{"compound": "LaIrGeN", "space_group": "P4/nmm", "method": "r2SCAN", "formation energy per atom [eV/atom]": -1.04}